First-principles data

Crystal & Symmetry & Case & Theory & Remark & Result \\
\hline
LuCu2 & Imma & r2SCAN structure, axes a < b < c & r²SCAN & - & (ρ₀λ)_a, constant mean free path 8.17 ×10⁻¹⁶ Ω m²; ρ₀λ product along b (constant mean free path approximation) 14.5 ×10⁻¹⁶ Ω m²; ρ₀λ product along c (constant mean free path approximation) 15.1 ×10⁻¹⁶ Ω m²; ρ0λ from the directionally averaged conductivity in the constant-mean-free-path approximation 11.7 ×10⁻¹⁶ Ω m² \\
the gas-phase protolysis BBr3 + HCl → BBr2Cl + HBr & - & - & PBE0-D3(BJ)//ωB97X-D3(BJ) & - & ΔH of reaction at 298 K -10.3 kJ mol⁻¹ \\
SiF4 on amorphous SiO2 with 4.1 OH/nm² & - & non-dissociative adsorption, θ = 0.69 nm⁻² & ωB97M-V//r²SCAN+rVV10 & the same calculation in r2SCAN+rVV10 missed its lab check; one small patch, and a learned potential made the glass; the surface is metastable, as it has a lower form & adsorption energy E_ads (negative = exothermic) -0.51 eV \\
amorphous HfO2 with 6.7 OH per nm² & - & reaction [C6H13S]* + HfCp(NMe2)3 → NMe2* + [C6H13S]Hf(C5H5)(NMe2)2 (HfCp(NMe2)3 = (cyclopentadienyl)tris(dimethylamido)hafnium) at a full inhibitor layer of hexanethiol (bound by HexSH + OH* → C6H13S* + H2O; 4.2 per nm²), 1.19 nm² cell & rev-vdW-DF2//r²SCAN+rVV10 & not checked against measurements; one patch of a glass that a learned potential made; other bonds change too; the separated products may be too high & reaction energy between isolated reactants and isolated products 1.07 eV \\
Cp adsorbed on Mo(321) & - & - & rev-vdW-DF2 & this method missed its lab check & formation energy w.r.t. CH4(g) + H2(g) 3.10 eV \\
reaction SiCl2SiCl3* → SiCl3* + SiCl2* on Si-terminated C54-TiSi2(111) precovered with 8.8 Si per nm² & - & surface cell area 1.36 nm² & rev-vdW-DF2 & not checked against measurements & ΔE of reaction with adsorbates at infinite separation -0.26 eV \\
a-InZnO (In:Zn = 5:1) & - & In atom (bonded to 5 O at 2.05 to 2.19 Å), pristine structure from quench run 2 & LAK on r²SCAN geometries & such values missed their lab check, which had only other elements; a learned potential made the glass & ¹¹⁵In C_Q -190 MHz \\
a-InZnO (In:Zn = 1:1) & - & Zn atom (neighbours O at 1.87, 1.90, 2.11 and 2.37 Å; nearest metal In at 3.15 Å; 1.92 Å from the defect) at an O vacancy (charge +1; the missing O was bonded to 1 In and 3 Zn; nearest metals In at 1.8 Å, Zn at 1.9 Å, Zn at 2.2 Å, Zn at 2.6 Å and Zn at 3.3 Å) & HSE06 on r²SCAN geometries & not checked against measurements; a learned potential made the glass; it may ionize in a larger cell; the isotropic part lacks core polarization; this form is never the stable one in HSE06 & isotropic value of the ⁶⁷Zn hyperfine A tensor 16.5 MHz; zinc-67 principal hyperfine parameter A of smallest magnitude 12.1 MHz; intermediate-magnitude principal value of the ⁶⁷Zn hyperfine tensor 14.3 MHz; principal value of A(⁶⁷Zn) with the largest magnitude 23.1 MHz \\
Cu_6 on Si(100)-(2×1) fully terminated by Cl at one Cl per dimer atom & - & most stable configuration found, no reaction with the surface & HSE06+D3(BJ)//r²SCAN+rVV10 & the same calculation in r2SCAN+rVV10 missed its lab check; an atom lies within the surface; a larger cell may hold a lower, longer shape; rests on an intact structure that is metastable against reacting with the surface & per-atom dissociation energy of the supported cluster into isolated adatoms 0.59 eV; mean adsorption energy per atom relative to free atoms (positive = exothermic) 2.39 eV; binding energy relative to separate adsorbed clusters of 4 and 2 atoms (positive if bound) 0.73 eV \\
the reaction CH2CHCC* → CHCHCC* + H* on Cu(111) & - & - & harmonic transition-state theory on r²SCAN+rVV10//rev-vdW-DF2 & the same calculation in rev-vdW-DF2 missed its lab check on barriers & log10 k_fwd (s⁻¹) at 200 °C 3.2; log10 k_fwd (s⁻¹) at 300 °C 4.7; log10 k_fwd (s⁻¹) at 400 °C 5.8; log10 of the reverse rate constant in s⁻¹ at 300 °C, per site at unit coverages 6.5 \\
gaseous PO⁻ & - & triplet, anion of: phosphorus monoxide & r²SCAN-D4//ωB97X-D3(BJ) & the singlet is spin-contaminated, so the true gap is probably about twice this & relative electronic energy of the singlet (triplet = 0) 0.25 eV \\
amorphous Ga2O3 & - & O atom (bonded to 3 Ga; 3.09 Å from the defect) (the lower in coupling of 2 such) at an O vacancy (charge +2; the missing O was bonded to 3 Ga; nearest metals Ga at 2.6 Å, Ga at 2.8 Å, Ga at 2.8 Å, Ga at 3.0 Å and Ga at 3.2 Å) & HSE06 on r²SCAN geometries & such values missed their lab check; a learned potential made the glass & ¹⁷O quadrupole coupling C_Q (eQV_zz/h) 6.63 MHz \\
the gas-phase reaction MeCpH → cyclo[C(CH2)CH2CHCHCH] + H & - & MeCpH: 1-methylcyclopentadiene & rev-vdW-DF2//PBE0-D3(BJ) & not checked against measurements & molar reaction enthalpy at 298 K 330.6 kJ mol⁻¹ \\
CH3C(CH)CH3 adsorbed at the Al-terminated γ-TiAl(110) surface & - & - & r²SCAN+rVV10//rev-vdW-DF2 & the same calculation in rev-vdW-DF2 missed its lab check; the slab's lower magnetic state isn't used & formation energy w.r.t. CH4(g) + H2(g) 3.42 eV \\
reaction RhCp(CO)2* + O* → RhCp(CO)* + CO2* on Rh(111) precovered with 10.2 O per nm² & - & surface cell area 1.57 nm² & optB88-vdW//rev-vdW-DF2 & the same calculation in rev-vdW-DF2 missed its lab check on clean surfaces' barriers; the clean surface's cell may differ in width & TS energy shift, covered minus clean surface, gas-referenced 1.65 eV \\
bare TiN(100) & - & reaction [C4H9S]* + MoCp2H2 → H* + [C4H9S]MoH(C5H5)2 (MoCp2H2 = bis(cyclopentadienyl)dihydridomolybdenum) at a full inhibitor layer of butanethiol (bound by BuSH → C4H9S* + ½ H2; 5.6 per nm²), 1.78 nm² cell, gas at 10 Pa & transition-state theory on optB88-vdW//r²SCAN+rVV10 & not checked against measurements; from a constrained structure, not a true saddle; the reference layer relaxed to a lower form; with estimated vibrations & Arrhenius parameter Ea for the rate constant from the adsorbed state at 250 °C 4.55 eV; log10 of the rate constant from the adsorbed state in s⁻¹ at 250 °C -31.5; log10 of the reactive sticking probability at 250 °C -44.5 \\